DFT results

Y₂Ni₂In (Cmmm, orthorhombic) / DFT-r2SCAN / average formation energy E_f for a vacancy set 1.77 eV
LiSnF₅ (C2/c, monoclinic) / DFT-r2SCAN / net spin moment 0.00 μ_B/atom
In₃AsSe₃ (Cm, monoclinic) / the study of doping limits (r2SCAN+rVV10, against HSE06's band edges) / n-type Fermi-level pinning position below the conduction band edge -0.267 eV
Hf₄O (Cmce, orthorhombic), (021) face / DFT-r2SCAN / WF 3.34 eV
olivine-type Mg₂SnSe₄ / DFT-r2SCAN / modulus of rigidity (G) 23 GPa / modulus of elasticity 60 GPa
Lu₂AsTe (R3̄m, rhombohedral) / r2SCAN+rVV10 / B_0 80 GPa
Rh₂MnGa (Fm3̄m, cubic) / DFT-r2SCAN / E_f -0.69 eV atom⁻¹
W₂Mo (Fmmm, orthorhombic), (113) face / DFT-r2SCAN / specific surface energy 3.35 J/m2
LiMg₆GaO₈ (Fm3̄m, cubic), (100) face / DFT-r2SCAN / specific surface energy 1.05 J/m2
Cu₈Ge₃ (C2/m, monoclinic), (113) face / DFT-r2SCAN / WF 4.73 eV
Rb₂As₃ (Fmmm, orthorhombic) / r2SCAN+rVV10 / B_0 16 GPa
Sc₂Ti₃Si₄ (Pnma, orthorhombic), (101) face / DFT-r2SCAN / WF 3.86 eV
wurtzite-stannite Cu₂CdSiSe₄, (010) face / the study of adsorption in HSE06+D4 (starting from r2SCAN's structures) / E_ads(H) from HSE06+D4 1.49 eV
TlInSe₂ (I4/mcm, tetragonal) / HSE06+D3 / E_f -0.62 eV atom⁻¹
NiRh₃ (I4/mmm, tetragonal) / DFT-r2SCAN / minimum swap energy ΔE_swap over pairs of unlike atoms 0.24 eV
ZnIn₂SnO₆ (R3, rhombohedral), Co_Sn center / r2SCAN, against HSE06's band edges / donor level below the CBM 1.71 eV / acceptor ionization energy 2.27 eV / depth of the deepest CTL from the closest band edge 1.26 eV